Simulation summary

| compound | symmetry | functional | result |
|---|---|---|---|
| monoclinic C4H5AgN4O3 | P21, no. 4 | r2SCAN+rVV10 | silver 4d occupation number per atom 9.8; normalized first moment of the occupied Ag 4d projected density of states about the VBM -2.07 eV; carbon 2p occupation number per atom 2.4; normalized first moment of the occupied C 2p projected density of states about the VBM -5.73 eV; oxygen 2p occupation number per atom 4.5; normalized first moment of the occupied O 2p projected density of states about the VBM -3.80 eV |
| Hg<sub>2</sub>Cl<sub>5</sub> | C2/c | r2SCAN+rVV10 | partial DOS of Hg 5d states at E<sub>F</sub> per eV and Hg atom 0.027; partial DOS of Cl 3p states at E<sub>F</sub> per eV and Cl atom 0.14 |
| BaAu<sub>2</sub>Ga | Pmmn | DFT-r2SCAN | imaginary dielectric function ε<sub>2</sub> (interband only) at 0.5 eV 52; imaginary dielectric function ε<sub>2</sub> (interband only) at 0.75 eV 45; imaginary dielectric function ε<sub>2</sub> (interband only) at 1 eV 25; imaginary dielectric function ε<sub>2</sub> (interband only) at 1.25 eV 20; imaginary dielectric function ε<sub>2</sub> (interband only) at 1.5 eV 17; imaginary dielectric function ε<sub>2</sub> (interband only) at 2 eV 11 |
| LaTi<sub>2</sub>Ir<sub>2</sub> | I4/mmm | DFT-r2SCAN | reflection dip wavelength λ<sub>dip</sub> 450 nm; reflectivity at the bottom of the spectral dip 38 % |
| Y<sub>3</sub>Cu<sub>4</sub>Al<sub>2</sub> | C2/m | DFT-r2SCAN | partial DOS of Y 4d states at E<sub>F</sub> per eV and Y atom 0.92; partial DOS of Cu 3d states at E<sub>F</sub> per eV and Cu atom 0.11; partial DOS of Al 3p states at E<sub>F</sub> per eV and Al atom 0.72 |
| Sr<sub>3</sub>YbRhO<sub>6</sub> | R-3c | DFT-r2SCAN | mass density 6.82 g/cc |
| MoFe<sub>4</sub>Ni | F-43m | DFT-r2SCAN | net magnetic moment μ 1.30 μ_B/atom |
| Ca2PbMgBr8 | P2/m | r2SCAN+rVV10 | electron m* (∥ b) 0.37 m_0; conduction-band effective mass at 2° from the normal to the (001) plane 1.4 m_0; electron effective mass at 2° from the a axis 13 m_0 |
| La<sub>3</sub>CoIn | P1 | DFT-r2SCAN | lanthanum 5d occupation number per atom 2.3; occupied La 5d band center relative to the Fermi level -1.51 eV; lanthanum 4f occupation number per atom 0.2; occupied La 4f band center relative to the Fermi level -1.34 eV; cobalt 3d occupation number per atom 7.9; occupied Co 3d band center relative to the Fermi level -1.84 eV |
| CaTcF<sub>6</sub> | R-3 | DFT-r2SCAN | net magnetic moment μ 0.00 μ_B/atom |
| CaZn<sub>3</sub>Si | Imma | DFT-r2SCAN | unscreened intraband plasma energy 4.80 eV; minimum unscreened plasma energy over polarizations 4.24 eV; lowest volume plasmon energy E<sub>p</sub> 13.27 eV; solar absorptance of an opaque sample 42 %; daylight transmission at 10 nm thickness 23 %; width of the hyperbolic frequency range 0.00 eV |
| TaPd<sub>6</sub>Sn | P4/mmm | DFT-r2SCAN | partial DOS of Ta 5d states at E<sub>F</sub> per eV and Ta atom 0.90; partial DOS of Pd 4d states at E<sub>F</sub> per eV and Pd atom 0.23; partial DOS of Sn 5s states at E<sub>F</sub> per eV and Sn atom 0.013; partial DOS of Sn 5p states at E<sub>F</sub> per eV and Sn atom 0.81 |
| HfNiZn<sub>11</sub> | C2/m | DFT-r2SCAN | partial DOS of Hf 5d states at E<sub>F</sub> per eV and Hf atom 0.96; partial DOS of Ni 3d states at E<sub>F</sub> per eV and Ni atom 0.56; partial DOS of Zn 3d states at E<sub>F</sub> per eV and Zn atom 0.008 |
| Hf<sub>2</sub>BTe | R-3m | DFT-r2SCAN | imaginary dielectric function ε<sub>2</sub> (interband only) at 0.5 eV 5.7; imaginary dielectric function ε<sub>2</sub> (interband only) at 0.75 eV 7.1; imaginary dielectric function ε<sub>2</sub> (interband only) at 1 eV 8.2; imaginary dielectric function ε<sub>2</sub> (interband only) at 1.25 eV 8.8; imaginary dielectric function ε<sub>2</sub> (interband only) at 1.5 eV 10; imaginary dielectric function ε<sub>2</sub> (interband only) at 2 eV 12 |
| LaCoZr2N4 | Cmcm | DFT-r2SCAN | mean Bader charge on lanthanum atoms 1.80 e; mean Bader charge on cobalt atoms 0.71 e; mean Bader charge on zirconium atoms 2.22 e; mean Bader charge on nitrogen atoms -1.74 e |
| MoMn<sub>2</sub>Co | Fm-3m | DFT-r2SCAN | cell volume per atom 12.8 Å³ per atom |